PBE run on InAl₃P₂As₂ (space group Pmm2), [100] axis strained by +1.6%, remaining dimensions unchanged finished: conduction-band effective mass = 0.31 m_0
r2SCAN+rVV10 run on Ga₂NCl (space group P6̄m2) finished: conduction-band effective mass = 0.63 m_0
TPSS run on Cs₂PbO₃ (space group Cmc2₁), under an applied pressure of 1 GPa finished: conduction-band effective mass = 0.49 m_0
GLLB-SC run on Cd₃ZnTe₄ (space group Pm) finished: conduction-band effective mass = 0.09 m_0
PBEsol run on MoS₂, two-dimensional structure, ε_biax = +1.2% in plane finished: conduction-band effective mass = 0.42 m_0
r2SCAN run on KLaHfTiO6 (space group F-43m) (remark: doubtful) finished: conduction-band effective mass = 0.67 m_0
LDA run on GaP finished: conduction-band effective mass = 0.31 m_0 [expt.: electron mass = 0.25 m_e (n-type, cyclotron mass, B along [100], pulsed-field cyclotron resonance)]
PBE run on CdZnS₂ (space group P3m1), +1% uniaxial deformation along [112̄0] finished: conduction-band effective mass = 0.14 m_0
PBE run on Li₂TaNbO₆ (space group R3), +2.25% equibiaxial strain in (0001), other strain components zero (remark: doubtful) finished: conduction-band effective mass = 1.42 m_0
r2SCAN run on Zn₂SSe (space group P3m1), [112̄0] axis strained by +3%, remaining dimensions unchanged finished: conduction-band effective mass = 0.16 m_0
PBE run on HgZn3S4 (space group P3m1), +0.75% biaxial strain in the (0001) plane finished: conduction-band effective mass = 0.12 m_0
PBE run on CaV₂O₆ (space group C2/m), under an applied pressure of 3 GPa (remark: doubtful) finished: conduction-band effective mass = 7.56 m_0
r2SCAN run on TaVMoO₈ (space group Cm), -2% uniaxial deformation along [001] finished: conduction-band effective mass = 1.17 m_0
PBE run on ScAlSi2O7 (space group C2), -1.5% biaxial strain in the (100) plane finished: conduction-band effective mass = 1.91 m_0
PBE run on Al2GaP2As (space group P3m1), +3% biaxial strain in the (10-10) plane, other dimensions held finished: conduction-band effective mass = 0.09 m_0
PBEsol+D3(BJ) run on Al₂SeS (space group P6̄m2), biaxial ε∥ = +4.5%, (0001) plane (remark: doubtful) finished: conduction-band effective mass = 0.59 m_0